First-principles data

[PBE] Ge1 Si4 Sn1 (P-1, #2), neutral tin monovacancy (VSn), 36-atom cell, from the pure elements (remark: doubtful: it includes the strain energy of another functional's geometry): formation energy = 3.03 eV
[rSCAN] Mg4 O8 Si1 Sn1 (F-43m, #216), aluminum-for-magnesium substitution (AlMg), 1 in 8 (remark: doubtful: it includes the strain energy of another functional's geometry): substitution energy = 1.42 eV
[PBEsol] rutile vanadium dioxide (P42/mnm, #136), (100) facet, 4.5 Å film: surface energy = 0.82 J/m2
[PBE] Si3Ge9N16 (P1) (remark: doubtful): formation energy = -0.31 eV/atom
[PET-OMat-S (machine-learned potential)] zirconium tantalum carbide Zr2Ta5C7 (P-1, #2), hafnium-for-tantalum substitution (HfTa) (site 1 of 3), 1 in 10: substitution energy = -0.92 eV
[PBE+D3(BJ)] Ge1 S3 Se3 Sn2 (P31m, #157): density = 5.136 g/cm³, mean distance to the nearest neighbour = 2.535 Å, lattice constant a = 6.364 Å, lattice constant c = 5.930 Å, mean distance from Ge to its 6 nearest neighbours = 2.521 Å, mean distance from Sn to its 6 nearest neighbours = 2.646 Å
[r²SCAN] full-Heusler Co2ZrGa (Fm-3m, #225), (110) facet, 4.2 Å film: net magnetic moment = 0.19 μB/atom
[RPBE+D3] Al3 As1 In3 P3 Sb2 (P31m, #157), (10-10) facet, 12.6 Å film: electron affinity = 3.86 eV
[r²SCAN] C1 Hf2 N2 Zr1 (I4mm, #107), (110) facet, 9.1 Å film: density of states within about 0.2 eV of the Fermi level = 0.189 states/eV per atom
[SevenNet-l3i5 (machine-learned potential)] Al1 Ga1 P1 Sb1 (R3m, #160), (11-20) facet, 6.2 Å film: surface energy = 0.52 J/m2
[PBE] Al3 As4 In2 Sb1 (R3m, #160), (11-20) facet, 8.5 Å film: mean distance to the nearest neighbour = 2.525 Å, distance between the film's outermost nuclei = 7.378 Å, shortest distance between two atoms = 2.443 Å
[Stillinger-Weber (force field)] Hg3 Se2 Te3 Zn2 (R3m, #160): volume = 29.0 Å³/atom
[PBE] ZrTiN2 (R-3m), V substituting for Ti, 14.3% V: density of states within about 0.4 eV of the Fermi level = 0.412 states/eV per atom
[PBEsol] IrGa3 intermetallic (P42/mnm, #136), manganese-for-iridium substitution (MnIr), 12.5% Mn: density of states within about 0.4 eV of the Fermi level = 0.295 states/eV per atom
[SevenNet-0 (machine-learned potential)] VAlBi intermetallic (P3112, #151): elastic constant C44 = 8.68 GPa
[LAK] half-Heusler MgCuSb, zinc-for-copper substitution (ZnCu), 1 in 8: density of states within about 0.4 eV of the Fermi level = 0.136 states/eV per atom
[PBE+D3] In2 N1 S1 (R-3m, #166): density of states within about 0.4 eV of the Fermi level = 0.249 states/eV per atom
[PBE] scandium indium aluminum nitride ScIn2AlN4 (P-42m, #111), silicon-for-aluminum substitution (SiAl), 1 in 4: lattice constant a = 4.871 Å, lattice constant c = 4.761 Å, mean distance from the doped site to its 4 nearest neighbours = 1.799 Å, change in volume per atom = -0.286 %
[r²SCAN+D3(BJ)] Ga3NPAs (Cm), (010) surface, 7.3 Å film (remark: doubtful: it includes the strain energy of another functional's geometry): surface energy = 0.91 J/m2
[HSEsol] palladium platinum sulfide PdPtS2 (P2/m, #10), (100) facet, 15.3 Å film (remark: doubtful: the step to a band edge, which was taken from another method's bands, may not hold here): ionization energy = 6.30 eV
[HSE06] Bi1 Sb1 Se4 Sn1 (R3m, #160): theoretical band gap = 0.41 eV
[PBE] Al1 Ga2 N1 P2, (010) surface slab, about 7 Å thick (on the ordered crystal's own axes), with Sb for the outermost P: ionization energy = 5.11 eV
[LDA] Ni2Al5 intermetallic (C2/m, #12), (110) facet, 10.6 Å film (remark: doubtful: it includes the strain energy of another functional's geometry): surface energy = 1.64 J/m2
[HSE06@PBE] alpha-gallium oxide (R-3c, #167), (0001) facet, 9.1 Å film: ionization energy = 8.17 eV